DFT results

compound	symmetry	method	electronic density of states near the Fermi level (within about 0.2 eV) [states/eV per atom]
niobium boride (Nb3B4)	#71	MS0	0.289